compound  space group  functional  remark  net spin moment [Bohr magnetons per atom]
Cr4AlSiB4  P2/m  r2SCAN meta-GGA  -  0.01
Li2CaBi2  P-3m1  r2SCAN meta-GGA  -  0.00
PbLaBi3Nb2O11Te  P21  r2SCAN meta-GGA  -  0.00
KAsP$_{2}$S$_{6}$  No. 1  r2SCAN meta-GGA  -  0.00
Cs$_{4}$In$_{4}$O$_{7}$  No. 5  r2SCAN+rVV10  -  0.00
GaTeBr  No. 31  HSE06+D3  -  0.00
NiTa2O6  Pbcn  r2SCAN+U  -  0.00
Cu$_{2}$MgO$_{4}$  No. 227  r2SCAN+U  -  0.57
Na4Al4Ge12Si7  I-43m  r2SCAN meta-GGA  -  0.00
WO3  P6  r2SCAN meta-GGA  -  0.00
SrCd3O4  Cmmm  HSE06 hybrid DFT  -  0.00
NdYbHf$_{2}$Si$_{8}$C$_{3}$N$_{11}$  No. 1  r2SCAN meta-GGA  4f moments left out  0.00
TiAuIn  P-4m2  r2SCAN meta-GGA  -  0.00
BaCaHgSb$_{2}$  No. 36  r2SCAN+rVV10  -  0.00
Li$_{5}$Si$_{2}$B$_{12}$  No. 5  r2SCAN meta-GGA  -  0.00
TiPt$_{8}$  No. 139  r2SCAN meta-GGA  -  0.00